{"formula": "substitutional S at the Ti site 2.8 Å below the Si/Ti-terminated C54-TiSi₂(131) surface", "case": "axis convention a < b < c, S relaxes away from the substitutional site", "xc": "rev-vdW-DF2", "remark": "metastable, as a structure with a displaced host atom lies lower", "height of S above the clean surface's top atoms [Å]": -2.52, "displacement of S from the lattice site [Å]": 0.97, "distance from S to the nearest Si [Å]": 2.18, "distance from S to the nearest Ti [Å]": 2.49, "Bader charge of S [e]": -1.30, "largest displacement of a host atom [Å]": 0.49}
{"formula": "atomic S on the Si-terminated MnP-type RhSi(011) surface", "case": "axes b < a < c, 1.3 S atoms/nm², most stable site", "xc": "rev-vdW-DF2", "height of S above the clean surface's top atoms [Å]": 1.29, "distance from S to the nearest Si [Å]": 2.16, "distance from S to the nearest Rh [Å]": 2.43, "Bader charge of S [e]": -0.75}
{"formula": "transition state for S diffusion into the stepped Rh(211) surface", "case": "1.4 S atoms per nm², between the lowest-energy site up to 2.15 Å below the surface and the lowest-energy site 2.15–4.3 Å below it", "xc": "rev-vdW-DF2", "remark": "the saddle leads to a state with a displaced host atom", "height of S above the clean surface's top atoms [Å]": -3.45, "distance from S to the nearest Rh [Å]": 2.12, "Bader charge of S [e]": -0.15}
{"formula": "subsurface S_i in Pd(111)", "case": "S: 1.7 at./nm², strongest-binding site 2.15–4.3 Å deep", "xc": "rev-vdW-DF2", "height of S above the clean surface's top atoms [Å]": -3.22, "distance from S to the nearest Pd [Å]": 2.16, "Bader charge of S [e]": 0.07}
{"formula": "one substitutional sulfur atom on the molybdenum sublattice 2.4 Å below the hexagonal MoSi₂(101̄1) surface terminated by silicon", "case": "optimized geometry has S off its nominal site", "xc": "rev-vdW-DF2", "remark": "metastable, as a structure with a displaced host atom lies over 1 eV lower", "height of S above the clean surface's top atoms [Å]": -2.57, "displacement of S from the lattice site [Å]": 0.84, "distance from S to the nearest Si [Å]": 2.18, "distance from S to the nearest Mo [Å]": 2.46, "Bader charge of S [e]": -1.24, "largest displacement of a host atom [Å]": 0.33}